DFT results

| Formula | Symmetry | Case | Functional | Volume [Å^3/atom] |
|---|---|---|---|---|
| TiNi5Cu2 | I4/mmm | -0.8% biaxial strain in the (001) plane | GGA-PBEsol | 11.0 |
| Co₃Mn₂Pd₂Ni | #115 | - | r²SCAN | 13.0 |
| MoMg₆ | #225 | - | EAM (force field) | 23.9 |
| ordered InP₀.₅As₀.₅ | #6 | - | GGA-PBEsol | 26.8 |